Computed values

[HSE06-D3//r²SCAN+rVV10] SiMe3(NEt2) adsorbed on amorphous SiO2 with 4.1 Si-CH3 per nm², coverage 0.69 per nm², intact (remark: not checked against measurements; one small patch, and a learned potential made the glass): E_slab+ads − E_slab − E_ads,free = -0.74 eV
[rev-vdW-DF2//r²SCAN+rVV10] AlCl3 adsorbed on Si(100)-(2×1), with one NH2 and one H on each dimer, and every NH2 on the same side of the row, coverage 0.85 per nm², intact (remark: not checked against measurements; counts from the monomer, though the vapour can be largely dimers): E_slab+ads − E_slab − E_ads,free = -1.97 eV
[rev-vdW-DF2//r²SCAN+rVV10] I2 adsorbed on hydroxylated α-Al2O3(0001), with 15.3 bridging OH per nm², coverage 0.73 per nm², intact (remark: not checked against measurements): E_slab+ads − E_slab − E_ads,free = -0.76 eV
[HSE06-D3//r²SCAN+rVV10] CF2/chlorinated m-HfO2(-111) with 2.3 terminal + 6.9 bridging Cl nm⁻², not dissociated, surface concentration 0.76E14 cm-2 (remark: not checked against measurements; at best metastable, as a reacted form is lower in r2SCAN+rVV10): E_slab+ads − E_slab − E_ads,free = -0.30 eV